First-principles data

[RPBE on r2SCAN+rVV10 geometries] one Bi atom on free-standing pristine monolayer 1H-MoS2 (remark: not checked against measurements; assumes that the spin changes freely): permeation barrier across the sheet, referenced to the landing site = 7.87 eV
[rev-vdW-DF2 on r2SCAN+rVV10 geometries] single Nb atom on free-standing monolayer 1H-WS2 with a V_WS3 vacancy complex (one W and three neighbouring S, cut from the upper face) (remark: not checked against measurements; leaving the opening costs more): ΔE‡ for downward passage through the sheet, relative to the landing site on the upper face = 0.02 eV, through-layer migration barrier for an atom landing on the lower face, relative to its landing site = 0.81 eV
[r2SCAN+rVV10] single Mn atom on freestanding graphene with a H-terminated four-atom hole (one C and its three neighbours), one H on each of 6 rim atoms (remark: not checked against measurements; assumes that the spin changes freely): permeation barrier across the sheet, referenced to the landing site = 1.05 eV
[HSE06+rVV10 on r2SCAN+rVV10 geometries] one Ni atom on free-standing monolayer h-BN with a single B vacancy, at 2% biaxial tension (remark: not checked against measurements; leaving the opening costs more): permeation barrier across the sheet, referenced to the landing site = 0.74 eV
[r2SCAN+rVV10] one Pd atom on free-standing monolayer 1H-WSe2 with one W vacancy (remark: not checked against measurements; leaving the opening costs more): ΔE‡ for downward passage through the sheet, relative to the landing site on the upper face = 0.04 eV, through-layer migration barrier for an atom landing on the lower face, relative to its landing site = 0.04 eV
[rev-vdW-DF2 on r2SCAN+rVV10 geometries] one Na atom on free-standing pristine monolayer 1H-MoSe2 (remark: not checked against measurements): permeation barrier across the sheet, referenced to the landing site = 5.63 eV
[r2SCAN+rVV10] one Ca atom on free-standing monolayer 1H-WSe2 with one W vacancy (remark: not checked against measurements; a trap on the path costs more to leave; from below, a trap on the path costs more to leave; assumes that the spin changes freely; leaving the opening costs more): ΔE‡ for downward passage through the sheet, relative to the landing site on the upper face = 0.54 eV, through-layer migration barrier for an atom landing on the lower face, relative to its landing site = 0.54 eV
[RPBE on r2SCAN+rVV10 geometries] one K atom on free-standing pristine monolayer GaSe (remark: not checked against measurements): permeation barrier across the sheet, referenced to the landing site = 3.27 eV